Computed values

- ScSn intermetallic [Fm-3m]: r2SCAN meta-GGA energy of formation -0.40 eV/atom
- half-Heusler ScPdSb: r²SCAN+rVV10 energy of formation -1.14 eV/atom